DFT results

| Formula | Space group | Case | Functional | Electron affinity [eV] |
|---|---|---|---|---|
| PtS2Se2Sn | #10 | ultrathin sheet, 2 layers | HSE06@PBE | 4.55 |
| AsIn5N4 (100) | #44 | 3.7 Å film | DFT (r2SCAN) | 3.99 |
| ordered In0.25Ga0.75P (11-20) | #156 | 9.9 Å film | DFT (r2SCAN) | 3.82 |
| HfO2 (hafnium oxide) | - | thin (001)-oriented layer, about 8 Å thick | HSE06@PBE | 1.69 |